Relaxed structures from a DFT study of these cases:
- Ir in place of one Cu atom in the top plane of the Cu(110) surface
- Ir in place of one Cu atom 1.2 Å below the Cu(110) surface
- Ir in place of one Cu atom 2.5 Å below the Cu(110) surface
- Ir in place of one Cu atom 3.7 Å below the Cu(110) surface

They can include metastable forms, forms that only their symmetry keeps from distorting, and reference structures, such as a clean host or a free molecule. Many lattices were held, and may come from another functional. Learned potentials proposed many of the starting structures, and made any amorphous part.

A slab (53 Cu and 1 Ir atoms), relaxed in rev-vdW-DF2 with the first 18 atoms held:
54
Lattice="7.6515 0 0 -2.5505 7.2139 0 0 0 23.7" pbc="T T F"
Cu 0 0 5.5
Cu 3.401 1.202 5.5
Cu -0.85 2.405 5.5
Cu 2.551 3.607 5.5
Cu -1.7 4.809 5.5
Cu 1.7 6.012 5.5
Cu 5.526 0.601 6.775
Cu 1.275 1.803 6.775
Cu 4.676 3.006 6.775
Cu 0.425 4.208 6.775
Cu 3.826 5.41 6.775
Cu -0.425 6.613 6.775
Cu 0 0 8.05
Cu 3.401 1.202 8.05
Cu -0.85 2.405 8.05
Cu 2.551 3.607 8.05
Cu -1.7 4.809 8.05
Cu 1.7 6.012 8.05
Cu 5.528 0.603 9.326
Cu 1.274 1.803 9.325
Cu 4.678 3.006 9.329
Cu 0.424 4.207 9.329
Cu 3.828 5.41 9.325
Cu -0.427 6.611 9.326
Cu 0 0 10.608
Cu 3.401 1.203 10.604
Cu -0.849 2.404 10.614
Cu 2.551 3.607 10.604
Cu -1.7 4.808 10.614
Cu 1.7 6.01 10.604
Cu 5.525 0.603 11.878
Cu 1.276 1.806 11.88
Cu 4.68 3.005 11.889
Cu 0.422 4.207 11.89
Cu 3.826 5.406 11.88
Cu -0.423 6.609 11.878
Cu 3.409 1.202 13.149
Cu 1.694 6.01 13.149
Cu -2.55 7.213 13.124
Cu -0.851 2.409 13.166
Cu 2.551 3.606 13.152
Cu 5.952 4.803 13.166
Cu 5.503 0.607 14.464
Cu 1.289 1.816 14.453
Cu 4.684 3.005 14.479
Cu 0.418 4.206 14.478
Cu 3.813 5.396 14.454
Cu -0.4 6.604 14.462
Cu 3.386 1.203 15.634
Cu 2.551 3.606 15.63
Cu 1.715 6.008 15.634
Ir -2.549 7.213 15.628
Cu -0.848 2.407 15.681
Cu 5.952 4.804 15.681

A slab (53 Cu and 1 Ir atoms), relaxed in rev-vdW-DF2 with the first 18 atoms held:
54
Lattice="7.6515 0 0 -2.5505 7.2139 0 0 0 23.7" pbc="T T F"
Cu 0 0 5.5
Cu 3.401 1.202 5.5
Cu -0.85 2.405 5.5
Cu 2.551 3.607 5.5
Cu -1.7 4.809 5.5
Cu 1.7 6.012 5.5
Cu 5.526 0.601 6.775
Cu 1.275 1.803 6.775
Cu 4.676 3.006 6.775
Cu 0.425 4.208 6.775
Cu 3.826 5.41 6.775
Cu -0.425 6.613 6.775
Cu 0 0 8.05
Cu 3.401 1.202 8.05
Cu -0.85 2.405 8.05
Cu 2.551 3.607 8.05
Cu -1.7 4.809 8.05
Cu 1.7 6.012 8.05
Cu 5.526 0.602 9.327
Cu 1.277 1.804 9.331
Cu 4.676 3.005 9.327
Cu 0.425 4.208 9.327
Cu 3.826 5.411 9.327
Cu -0.427 6.612 9.331
Cu 0.001 0 10.612
Cu 3.399 1.201 10.612
Cu -0.847 2.403 10.604
Cu 2.55 3.605 10.609
Cu -1.7 4.81 10.609
Cu 1.698 6.013 10.604
Cu 5.527 0.601 11.886
Cu 1.278 1.796 11.896
Cu 4.676 3.001 11.883
Cu 0.426 4.208 11.874
Cu 3.827 5.413 11.883
Cu -0.427 6.618 11.896
Cu 6.793 2.39 13.148
Cu 1.71 6.024 13.149
Cu 3.398 1.2 13.166
Cu 2.573 3.601 13.152
Cu 5.93 4.812 13.153
Cu -2.547 7.213 13.166
Cu 5.527 0.6 14.466
Cu 1.282 1.784 14.503
Cu 4.679 3.002 14.469
Ir 0.427 4.207 14.493
Cu 3.825 5.41 14.469
Cu -0.429 6.629 14.503
Cu 3.435 1.212 15.651
Cu 6.778 2.381 15.675
Cu 2.586 3.602 15.676
Cu 5.919 4.81 15.675
Cu 1.727 6.032 15.677
Cu 5.07 7.201 15.65

A slab (53 Cu and 1 Ir atoms), relaxed in rev-vdW-DF2 with the first 18 atoms held:
54
Lattice="7.6515 0 0 -2.5505 7.2139 0 0 0 23.7" pbc="T T F"
Cu 0 0 5.5
Cu 3.401 1.202 5.5
Cu -0.85 2.405 5.5
Cu 2.551 3.607 5.5
Cu -1.7 4.809 5.5
Cu 1.7 6.012 5.5
Cu 5.526 0.601 6.775
Cu 1.275 1.803 6.775
Cu 4.676 3.006 6.775
Cu 0.425 4.208 6.775
Cu 3.826 5.41 6.775
Cu -0.425 6.613 6.775
Cu 0 0 8.05
Cu 3.401 1.202 8.05
Cu -0.85 2.405 8.05
Cu 2.551 3.607 8.05
Cu -1.7 4.809 8.05
Cu 1.7 6.012 8.05
Cu 5.526 0.603 9.328
Cu 1.275 1.805 9.327
Cu 4.678 3.005 9.333
Cu 0.423 4.209 9.333
Cu 3.827 5.409 9.327
Cu -0.425 6.61 9.328
Cu 0 0 10.604
Cu 3.4 1.202 10.61
Cu -0.852 2.408 10.613
Cu 2.551 3.607 10.609
Cu -1.698 4.805 10.613
Cu 1.702 6.011 10.61
Cu 5.501 0.607 11.885
Cu 1.288 1.819 11.887
Cu 4.668 3.004 11.894
Cu 0.433 4.209 11.894
Cu 3.813 5.394 11.887
Cu -0.399 6.606 11.885
Ir 0.001 -0.001 13.194
Cu 3.399 1.202 13.173
Cu -0.859 2.431 13.166
Cu 2.551 3.607 13.174
Cu -1.691 4.781 13.166
Cu 1.702 6.011 13.173
Cu 5.506 0.605 14.511
Cu 1.284 1.816 14.516
Cu 4.67 3.002 14.49
Cu 0.432 4.212 14.49
Cu 3.818 5.398 14.515
Cu -0.404 6.608 14.511
Cu 0.001 0 15.716
Cu 3.402 1.204 15.661
Cu -0.855 2.425 15.655
Cu 2.551 3.607 15.661
Cu 5.957 4.789 15.655
Cu 1.7 6.01 15.661

A slab (53 Cu and 1 Ir atoms), relaxed in rev-vdW-DF2 with the first 18 atoms held:
54
Lattice="7.6515 0 0 -2.5505 7.2139 0 0 0 23.7" pbc="T T F"
Cu 0 0 5.5
Cu 3.401 1.202 5.5
Cu -0.85 2.405 5.5
Cu 2.551 3.607 5.5
Cu -1.7 4.809 5.5
Cu 1.7 6.012 5.5
Cu 5.526 0.601 6.775
Cu 1.275 1.803 6.775
Cu 4.676 3.006 6.775
Cu 0.425 4.208 6.775
Cu 3.826 5.41 6.775
Cu -0.425 6.613 6.775
Cu 0 0 8.05
Cu 3.401 1.202 8.05
Cu -0.85 2.405 8.05
Cu 2.551 3.607 8.05
Cu -1.7 4.809 8.05
Cu 1.7 6.012 8.05
Cu 5.525 0.601 9.33
Cu 1.275 1.803 9.308
Cu 4.677 3.006 9.33
Cu 0.425 4.215 9.331
Cu 3.826 5.41 9.326
Cu -0.425 6.606 9.331
Cu 3.425 1.196 10.606
Cu 6.777 2.411 10.606
Cu 2.561 3.623 10.599
Cu 5.947 4.807 10.612
Cu 1.705 6.014 10.612
Cu 5.09 7.198 10.599
Cu 5.529 0.601 11.898
Ir 1.275 1.804 11.894
Cu 4.673 3.006 11.898
Cu 0.417 4.231 11.901
Cu 3.826 5.41 11.897
Cu -0.417 6.59 11.901
Cu 3.427 1.199 13.19
Cu 6.774 2.408 13.19
Cu 2.567 3.624 13.188
Cu 5.941 4.805 13.171
Cu 1.711 6.016 13.171
Cu 5.085 7.197 13.188
Cu 5.528 0.605 14.503
Cu 1.275 1.803 14.506
Cu 4.674 3.002 14.503
Cu 0.426 4.212 14.486
Cu 3.826 5.41 14.499
Cu -0.426 6.609 14.486
Cu -1.694 4.808 15.647
Cu 1.694 6.013 15.647
Cu 0.008 0.004 15.667
Cu 3.387 1.198 15.669
Cu -0.837 2.408 15.669
Cu 2.543 3.603 15.667
